First-principles data

[r²SCAN] GaMo3Si5(1 0 0) slab [No. 42]: surface energy per unit area = 2.1 J m-2
[r²SCAN] spinel manganese chromite: magnetization M = 0.3 μ_B/atom; vs measured: saturation moment per atom = 0.171 μB (spinel, net moment below Curie temperature, conical spiral structure)
[r²SCAN] BiAl7Ga8As16(1 1 0) slab [No. 121]: surface energy per unit area = 0.6 J m-2
[a learned potential, on slabs that it relaxed and DFT didn't] NaSiTe2 [No. 114]: mean surface energy γ of the equilibrium morphology (slabs relaxed by ML force field, not by DFT) = 0.20 J m-2, percentage area of the dominant form in the equilibrium habit, from slabs optimised with a machine-learned interatomic potential and not DFT = 56 %, flatness of the equilibrium crystal shape from slabs relaxed with a machine-learning potential rather than DFT = 1, elongation of the Wulff construction from slabs optimized with a machine learning interatomic potential but not with DFT = 1.6, equilibrium morphology sphericity (slabs optimised by ML potential, not by DFT) = 0.88
[r²SCAN] CuPt2Pd [No. 65], slab: large: r²SCAN adsorption energy of H2O = -0.43 eV, r²SCAN adsorption energy of NH3 = -0.94 eV, r2SCAN adsorption energy difference (H2O minus NH3) = 0.51 eV
[PBEsol] In2Ni2La [No. 12]: magnetization M = 0.0 μ_B/atom
[HSE06] CrScO4Cl [No. 12]: calculated band gap E_g = 2.3 eV
[HSE06] Al25Y2N27 [No. 119]: calculated band gap E_g = 2.1 eV
[r²SCAN+U] TiMnO4 [No. 84]: Wulff-averaged surface energy = 0.86 J m-2, relative area of the most exposed facet family in the Wulff construction = 48 %, particle flatness (Wulff model) = 1, elongation of the equilibrium morphology = 1.76, ECS sphericity = 0.89, 5 nm particle formation energy = -2.428 eV/atom
[r²SCAN+D4] CuAl2O4H [No. 14]: modulus of rigidity (G) = 79 GPa, Young's modulus (Y) = 204 GPa
[HSE06] La2FeAlO6 [R-3]: calculated band gap E_g = 3.7 eV
[r²SCAN] HgB4O7 [Pmn21], (111) surface (remark: may be polar): surface energy per unit area = 1.0 J m-2
[r²SCAN+U] tetragonal spinel V2CoO4: magnetization M = 0.1 μ_B/atom; vs measured: V2CoO4 (spinel, Fd-3m): saturation moment per atom = 0.19 μB (4.2 K)
[r²SCAN] ThY7B16 [No. 191]: magnetization M = 0.0 μ_B/atom
[r²SCAN] PbSnNb2S4 [P3m1]: atomic volume = 22 Å3/atom
[HSE06+D3] AlScP2 [No. 122]: atomic volume = 22 Å3/atom